RPBE run on cubic zinc(II) sulfide(1 1 0), 3.8 Å film finished: theoretical lowest direct bandgap = 3.147 eV [measured: bulk ZnS (zinc blende, F-43m): band gap 3.68 eV (direct, bulk)]
r2SCAN run on rhombohedral cesium magnesium tribromide (CsMgBr3) (R-3m) finished: conduction-band effective mass = 0.39 m_0